Computed values

Compound, Symmetry, Case, Theory, Remark, Result
GaAs, F4̄3m, "Be_i at the 30° As-core Shockley partial, Burgers vector 1/6⟨112⟩, line along ⟨110⟩, glide plane (111), core structure: glide set, with its core atoms paired along the line, one defect per 16.0 Å of line", HSE06 on r2SCAN geometries, the same calculation in r2SCAN missed its lab check in Si, "binding energy to the dislocation (positive if they attract, Fermi level at mid-gap, charge 0 at the core and +2 in the bulk) 1.88 eV; binding energy to the dislocation (positive if they attract, charge 0) 2.04 eV"
InP, F4̄3m, "Te_P at the P core of the 30° Shockley partial dislocation, Burgers vector 1/6⟨112⟩, line along ⟨110⟩, glide plane (111), core structure: glide set, with its core atoms paired along the line, one defect per 16.7 Å of line", HSE06 on r2SCAN geometries, "the same calculation in r2SCAN missed its lab check in Si; includes the potential of a charged line, which depends on the cell", "binding energy to the dislocation (positive if they attract, Fermi level 0.55 eV above the valence band) 0.10 eV; binding energy to the dislocation (positive if they attract, Fermi level 1.29 eV above the valence band) 0.94 eV"
BAs, F4̄3m, "In_B at the B core of the 30° Shockley partial dislocation, Burgers vector 1/6⟨112⟩, line along ⟨110⟩, glide plane (111), core structure: glide set, with its core atoms paired along the line, one defect per 13.5 Å of line", HSE06 on r2SCAN geometries, the same calculation in r2SCAN missed its lab check in Si, "binding energy to the dislocation (positive if they attract, Fermi level 0.12 eV above the valence band) 1.14 eV; binding energy to the dislocation (positive if they attract, Fermi level 1.16 eV above the valence band) 1.14 eV"
Au, Fm-3m, "Sc on Au's site at the 1/2⟨110⟩ edge dislocation, Burgers vector 1/2⟨110⟩, line along ⟨112⟩, glide plane (111), one defect per 10.0 Å of line", GGA-PBEsol, the same calculation in r2SCAN missed its lab check in other metals, binding energy to the dislocation (positive if they attract) 0.07 eV
Si, Fd-3m, "interstitial Li at the 90° Shockley partial, Burgers vector 1/6⟨112⟩, line along ⟨110⟩, glide plane (111), core structure: glide set, with the double-period reconstruction, one defect per 15.4 Å of line", r²SCAN, this method missed its lab check, "binding energy to the dislocation (positive if they attract, Fermi level 0.07 eV above the valence band) 0.33 eV; binding energy to the dislocation (positive if they attract, Fermi level 0.59 eV above the valence band) 0.33 eV"
AlSb, F4̄3m, "antimony vacancy in the aluminum core of the 30° Shockley partial, Burgers vector 1/6⟨112⟩, line along ⟨110⟩, glide plane (111), core structure: glide set, with its core atoms paired along the line, one defect per 17.5 Å of line", HSE06 on r2SCAN geometries, "the same calculation in r2SCAN missed its lab check in Si; includes the potential of a charged line, which depends on the cell", "binding energy to the dislocation (positive if they attract, charge -1) 1.02 eV; binding energy to the dislocation (positive if they attract, charge +1) 1.03 eV"
Ge, Fd3̄m, "Ge-site Ti impurity at the 30-degree Shockley partial dislocation, Burgers vector 1/6⟨112⟩, line along ⟨110⟩, glide plane (111), core structure: glide set, with its core atoms paired along the line, one defect per 16.1 Å of line", r²SCAN, this method missed its lab check in Si, "binding energy to the dislocation (positive if they attract, Fermi level at mid-gap, charge 0 at the core and -1 in the bulk) 1.03 eV; binding energy to the dislocation (positive if they attract, charge 0) 0.84 eV"